Simulation summary

According to PBE, emplectite BiCuS₂ has a density ρ of 6.21 g/cc, an E_compound − E_competing phases of -9 meV per atom and a cohesive energy of the solid of 3.33 eV per atom. Experimentally, BiCuS2 (Pnma) has a density of 6.38 g/cm³ (emplectite, 298 K, specific gravity).